formula & symmetry & case & theory & remark & result \\
\hline
an O vacancy near the interface of ZrO2/SiO2 on Si(001) & - & 0.4 Å into the amorphous SiO2 from interface 3, the second interface of SiO2 with ZrO2, at a site bonded to 1 Si + 2 Zr & HSE06 & one site in one model; one charge is only metastable; this method missed its lab check; includes rebonding & ΔQ (+2/0) 10.5 amu^½ Å \\
aqueous one-electron couple [MoO2Cl2(OH)(H2O)]⁻ + e⁻ ⇌ [MoOCl2(OH)3]²⁻ & - & - & r²SCAN-D4/SMD//B3LYP-D4 with 12 explicit outer waters & the method's mean absolute error on like measurements is 0.30 V & standard reduction potential E° versus the standard hydrogen electrode -0.26 V \\
non-crystalline Si3N4 with surface concentrations [NH2] = 4.3 nm⁻² and [NH] = 4.3 nm⁻² & - & etch step (*N)2(*NH)Si(NH2) + HF(g) + HF(g) → (*N)(*NH)SiF(NH2) + *NH + HF(g) (HF breaking the Si-N back bond (to *N), with a second HF as the proton's relay), initial coordination shell of the reacting Si: 4 N at 1.71, 1.71, 1.81 and 1.85 Å, scissile bond 1.81 Å, supercell area 1.16 nm² & transition-state theory on RPBE//r²SCAN+rVV10 & r2SCAN+rVV10 missed its lab check on barriers; a higher saddle may lie on the way; a proton is already shared or passed in the adsorbed state; its edge-sharing tetrahedra may be unusually reactive; one patch of a glass that a learned potential made; one site of one small amorphous model; the surface is metastable, as it has a lower form & base-10 logarithm of the first-order rate constant in s⁻¹ for reaction of the adsorbed reactant at 25 °C -16.4; base-10 logarithm of the first-order rate constant in s⁻¹ for reaction of the adsorbed reactant at 250 °C -4.0; base-10 logarithm of the first-order rate constant in s⁻¹ for reaction of the adsorbed reactant at 600 °C 2.7 \\
unpassivated β-Ga2O3 (010) surface & - & etch step *OH + *OH → *O + H2O(g) (H2O forming from OH and a neighbouring OH; once the site has reacted with 2 HCl), 1.37 nm² surface cell & RPBE//r²SCAN+rVV10 & not checked against measurements; a higher saddle may lie on the way; includes a rearrangement after desorption; the initial surface may have a lower form; the saddle covers only a later part of the step; the surface is metastable, as it has a lower form & effective barrier (largest energy rise from an earlier to a later state along the pathway, including desorption) 2.00 eV \\
ruthenium oxide & P4_2/mnm & rutile-type lattice, shear plane (001), shear direction [010], with relaxation of all other stresses & r²SCAN & - & strain energy at 1.4% shear strain 0.8 meV atom⁻¹; strain energy at 3.5% shear strain 4.9 meV atom⁻¹; strain energy at 7% shear strain 19.7 meV atom⁻¹; strain energy at 10.5% shear strain 44.6 meV atom⁻¹; strain energy at 14% shear strain 79.9 meV atom⁻¹; strain energy at 17.5% shear strain 125.5 meV atom⁻¹ \\
silicon carbodiimide nitride & Aea2 & cobalt substitutional on carbon (Co_C) & HSE06 & less sure for a partly filled d or f shell; the host's gap may be too narrow; this method missed its lab check & transition level ε(0/+) measured from the VBM 0.88 eV; transition level ε(0/+) measured down from the CBM 4.90 eV; transition level ε(−/0) measured from the VBM 2.83 eV; transition level ε(−/0) measured down from the CBM 2.96 eV; transition level ε(2−/−) measured from the VBM 3.09 eV; transition level ε(2−/−) measured down from the CBM 2.69 eV \\
amorphous oxide with a metal composition of In:Ga:Zn = 5:1:6 & - & Ga atom (bonded to 4 O; 3.84 Å from the defect) at an O vacancy holding one H (charge -1; as H on metal; the missing O was bonded to 4 Zn; nearest metals Zn at 1.8 Å, Zn at 1.9 Å, Zn at 2.1 Å, Zn at 2.1 Å and Ga at 3.5 Å) & r²SCAN & such values missed their lab check; a learned potential made the glass; it may ionize in a larger cell; metals trap two of the electrons, and in HSE06 such forms are almost never as stable as charge +1 & ⁷¹Ga quadrupole coupling constant (C_Q) 7.5 MHz; EFG asymmetry parameter η 0.54 \\
zinc blende gallium monophosphide & F-43m & gold substitutional on gallium (Au_Ga), charge -2, atom: Ga with 4 P at 2.31 to 2.38 Å, 3.8 Å from the defect & r²SCAN ΔSCF & such values missed their lab check, which had only other elements; one k-point can split like atoms by about 0.3 eV & Ga 2p core-level shift relative to the perfect crystal -0.71 eV; initial-state contribution to the Ga 2p core-level shift relative to the perfect crystal -0.68 eV; final-state contribution to the Ga 2p core-level shift relative to the perfect crystal -0.03 eV \\